According to DD-PBE0 on HSE06 geometries, a nitrogen–aluminum divacancy (V(N)–V(Al)) in wurtzite aluminum nitride (charge -1, spin 1/2, about Cs symmetry, nucleus: Al with 4 N at 1.88 to 1.90 Å, 3.02 Å from the atom with the most spin, mean of 2 alike) has a ²⁷Al quadrupolar coupling constant of -2.22 MHz and a Voronoi spin population of the atom of 0.002 electrons.
At the r2SCAN on HSE06 geometries level, the H-Si pair (H(i)–Si(Al)) in α-alumina (charge -1, spin 1/2, about C3 symmetry, nucleus: Al with 6 O at 1.84 to 1.98 Å, 3.2 Å from the atom with the most spin, mean of 3 alike) (remark: the sign means little, as η is near 1) shows a ²⁷Al quadrupolar coupling constant of 1.90 MHz.
According to DD-PBE0 on HSE06 geometries, Al on Si's site next to a vacancy of N in beta-Si3N4 (space group P63/m) (charge +1, spin 1/2, on the N site with 3 Si at a mean 1.73 Å, about Cs symmetry, nucleus: Al with 3 N at 1.77 Å, part of the defect, 3.46 Å from the atom with the most spin) (remark: this charge is never the stable one) has a ²⁷Al quadrupolar coupling constant of 30.4 MHz and a Voronoi spin population of the atom of 0.089 electrons.